Calculated properties

Task: estimate the r²SCAN result for the (21$\bar{3}$1) twin boundary in AlB$_{2}$-type TiB$_{2}$.
Answer: largest interstitial site radius, taken to the nearest atomic centre rather than the atom's surface 1.96 angstrom

Q: What does r²SCAN give for the (321) twin boundary in β-Sn (remark: r2SCAN puts another bulk phase lower; the boundary is a wide layer)?
A: The largest interstitial site radius, taken to the nearest atomic centre rather than the atom's surface is 2.78 angstrom.

Task: estimate the r²SCAN result for the asymmetric 70.5° tilt grain boundary about [110], (0 0 1)/(-2 2 1) in CsCl-type RuAl (remark: without spin, though a magnetic state lies lower).
Answer: largest-hole radius (distance to nearest atomic nucleus) 2.12 angstrom

Task: estimate the r²SCAN result for the Σ41 (540)[001] symmetric tilt grain boundary in CsCl-type RhAl (remark: a lower structure may exist).
Answer: largest interstitial site radius, taken to the nearest atomic centre rather than the atom's surface 2.20 angstrom

Q: What does r²SCAN give for Σ3 (771)/(113)[1$\bar{1}$0] asymmetric tilt grain boundary in fcc Al?
A: The largest interstitial site radius, taken to the nearest atomic centre rather than the atom's surface is 2.12 angstrom.

Task: estimate the r²SCAN result for the Σ3 (110) twist grain boundary in rock-salt TiC.
Answer: largest interstitial site radius, taken to the nearest atomic centre rather than the atom's surface 1.95 angstrom

Task: estimate the r²SCAN result for the (501)[010] symmetric tilt grain boundary in θ-CuAl2.
Answer: largest interstitial site radius, taken to the nearest atomic centre rather than the atom's surface 2.14 angstrom

Task: estimate the r²SCAN result for the Al-rich antiphase boundary on (1 0 0) with displacement vector 1/2[1 -1 0] in L12 Al3Sc.
Answer: largest-hole radius (distance to nearest atomic nucleus) 2.04 angstrom

Q: What does r²SCAN give for the Σ = 3 [1$\bar{1}$0] (55$\bar{1}$)//(117) asymmetrical tilt boundary in NaCl-type ZrN (remark: a lower structure may exist)?
A: The largest interstitial site radius, taken to the nearest atomic centre rather than the atom's surface is 2.20 angstrom.

Task: estimate the r²SCAN result for the asymmetric 35.4° grain boundary (1 -4 1)/(-11 -4 5) (Σ27) in fcc Au.
Answer: largest-hole radius (distance to nearest atomic nucleus) 2.35 angstrom

Q: What does r²SCAN give for the asymmetric 50.1° grain boundary (2 -3 0)/(-2 8 -7) (Σ39) in bcc W?
A: The largest-hole radius (distance to nearest atomic nucleus) is 2.25 angstrom.

Task: estimate the r²SCAN result for the Σ17(410)[001] STGB in fcc Ir.
Answer: largest interstitial site radius, taken to the nearest atomic centre rather than the atom's surface 2.38 angstrom

Task: estimate the r²SCAN result for the rock-salt TiN Σ17 (530)[001] symmetric tilt grain boundary.
Answer: largest interstitial site radius, taken to the nearest atomic centre rather than the atom's surface 2.15 angstrom

Q: What does r²SCAN give for the asymmetric 40.5° grain boundary (5 -14 3)/(-5 -13 6) (Σ23) in bcc Nb (remark: may depend on the cell's size)?
A: The largest-hole radius (distance to nearest atomic nucleus) is 2.17 angstrom.

Task: estimate the r²SCAN result for the asymmetric 40.5° grain boundary (5 -14 3)/(-5 -13 6) (Σ23) in bcc Mo.
Answer: largest-hole radius (distance to nearest atomic nucleus) 2.12 angstrom

Task: estimate the r²SCAN result for the Σ9 (114)[1-10] symmetric tilt grain boundary in CsCl-type NiAl.
Answer: largest interstitial site radius, taken to the nearest atomic centre rather than the atom's surface 1.94 angstrom